Computed values

Ru2IrAg [Pmmm], (1 1 0)-oriented surface, t_film = 8.9 Å / GGA-PBE / surface energy γ 1.78 J m-2
ordered Cd0.5Zn0.5Te [P3m1], (11-20)-oriented surface, t_film = 8.8 Å / DFT-LDA (remark: doubtful: it includes the strain energy of another functional's geometry) / surface energy γ 0.31 J m-2
Na2ClF [P4/mmm], (1 1 0)-oriented surface, t_film = 13.3 Å / GGA-PBEsol / surface energy γ 0.08 J m-2
La2O3 [P-3m1], (0001)-oriented surface, t_film = 5.9 Å / PET-MAD-S 1.6 (machine-learned potential) / surface energy γ 0.83 J m-2